First-principles data

TiRhCuAl (F-43m), Si substituting for Al, 1 in 8 | SevenNet-0 (machine-learned potential) | substitution energy E_sub 0.35 eV
HfZr3O (R-3m, no. 166), F-on-O substitution, 1-in-7 replacement | hybrid DFT (HSE06) | substitution energy E_sub 2.03 eV
HfZr2TiSe8 (P3m1, no. 156), Te-on-Se substitution (site 7 of 8), 1-in-32 replacement | r2SCAN+D3(BJ)-ATM+SOC (remark: doubtful: it includes the strain energy of another functional's geometry) | substitution energy E_sub 0.95 eV
MgZnSnO4 (Cm, no. 8), F-on-O substitution (site 5 of 6), 1-in-16 replacement | DFT (LDA) (remark: doubtful: it includes the strain energy of another functional's geometry) | substitution energy E_sub -0.14 eV
Rb2K2CdBi2 (R-3m, no. 166), Hg-on-Cd substitution, 1-in-4 replacement | DFT (r2SCAN) | substitution energy E_sub -0.10 eV
Ge6SSeTe4 (P3m1, no. 156), Cl-on-S substitution, 1-in-4 replacement | hybrid DFT (HSE06) (remark: doubtful: it includes the strain energy of another functional's geometry) | substitution energy E_sub 0.28 eV
HfZr3Bi4 (Pmmn, no. 59), Sn-on-Bi substitution (site 1 of 3), 1-in-16 replacement | DFT (r2SCAN) | substitution energy E_sub 0.20 eV
Cu2TlAlSe4 (I-4, no. 82), Sn-on-Al substitution, 1-in-4 replacement | hybrid DFT (HSE06) (remark: doubtful: it includes the strain energy of another functional's geometry) | substitution energy E_sub 2.34 eV